DFT results

Task: estimate the one-shot HSE06 on r²SCAN+rVV10 orbitals and geometries result for a free-standing (001) film of 3 cation layers cut from polar orthorhombic (Pca21) HfO2 (polar axis c, with 1 × (F⁻ added on the positive face and O replaced by F on the negative face) per 26 Å² cell) (remark: not checked against measurements).
Answer: surface energy (mean of both faces, relative to the crystal and free HF and H2O at 0 K) 1.1 J m-2, formation energy relative to bulk monoclinic P21/c and gas-phase HF and H2O at 0 K 651.4 meV per cation, parent-crystal ΔE vs. bulk monoclinic (P21/c) 71.9 meV per cation, E(modified film + released H2O) − E(bare film + consumed HF), per pair of charges added to the faces -3.967 eV and change in ionization potential relative to the bare film (from the bulk VBM, averaged over both surfaces) -0.07 eV

Q: What does r²SCAN on r²SCAN+rVV10 geometries give for a Pca2_1 ZrO2 (110) slab in vacuum (16 cation layers) (polar axis along c, clean surfaces) (remark: not checked against measurements)?
A: The surface energy (mean of both faces) is 1.7 J m-2, the energy with respect to the bulk monoclinic (P21/c) phase is 290.0 meV per cation, the parent-crystal ΔE vs. bulk monoclinic (P21/c) is 50.0 meV per cation and the vacuum-level difference ΔE_vac between the two sides (absolute value) is 0.01 eV.

Task: estimate the r²SCAN+rVV10 result for a Pca2_1 Hf0.5Zr0.5O2 (111) slab in vacuum (8 cation layers) (P along c, Hf and Zr ordered on alternate planes, F⁻ adsorption on the positive side and F-for-O substitution on the negative side, 1 of each per 45 Å²) (remark: not checked against measurements).
Answer: surface energy (mean of both faces, relative to the crystal and free HF and H2O at 0 K) 1.1 J m-2, formation energy relative to bulk monoclinic P21/c and gas-phase HF and H2O at 0 K 226.0 meV per cation, parent-crystal ΔE vs. bulk monoclinic (P21/c) 38.7 meV per cation, E(modified film + released H2O) − E(bare film + consumed HF), per pair of charges added to the faces -3.957 eV, electron potential energy in vacuum outside the positive polar surface minus that outside the negative one 0.71 eV and change in ionization potential relative to the bare film (from the bulk VBM, averaged over both surfaces) 0.11 eV

Q: What does r²SCAN on r²SCAN+rVV10 geometries give for a free-standing fluorite (Fm-3m) CeO2(100) slab with 8 cation layers (bare surfaces) (remark: not checked against measurements)?
A: The surface energy (mean of both faces) is 1.7 J m-2, the energy relative to the bulk cubic (fluorite, Fm-3m) phase is 386.3 meV per cation and the vacuum-level difference ΔE_vac between the two sides (absolute value) is 0.01 eV.

Task: estimate the LDA on r²SCAN+rVV10 geometries result for I41/amd TiO2 (anatase) as a freestanding (110) slab 18 cation layers thick (bare surfaces) (remark: not checked against measurements).
Answer: surface energy (mean of both faces) 1.4 J m-2 and vacuum-level difference ΔE_vac between the two sides (absolute value) 0.00 eV